Calculated properties

SG4 predicts that the (100) face of CuFSSr (P4/nmm, tetragonal) (5.8 Å thick film) has a CBM depth below vacuum of 2.38 eV.
GGA-PBEsol gives the (100) face of francium tin iodide Fr2SnI4 (I4/mmm, tetragonal) (9.2 Å thick film) a CBM depth below vacuum of 3.44 eV.